Calculated properties

Q: What does r2SCAN give for Zn at infinite dilution in Ti$_4$C$_3$N (Pm$\bar{3}$m) (remark: it replaces N; with a chemical potential of -3.18 eV for the replaced atom)?
A: The impurity solution energy relative to its pure element is 3.04 eV.

Task: estimate the r2SCAN result for dilute P-site B in WC-type MoP (remark: with a chemical potential of -1.42 eV for the replaced atom).
Answer: impurity solution energy relative to its pure element -0.18 eV

Q: What does r2SCAN give for Ag at infinite dilution in HfGe$_2$ (Cmcm) (remark: it replaces Ge; with a chemical potential of -0.06 eV for the replaced atom)?
A: The impurity solution energy relative to its pure element is 0.24 eV.

Q: What does r2SCAN give for a dilute N solute on C's site in Ti2AlC MAX phase (P63/mmc) (remark: with a chemical potential of -2.12 eV for the replaced atom)?
A: The impurity solution energy relative to its pure element is -4.30 eV.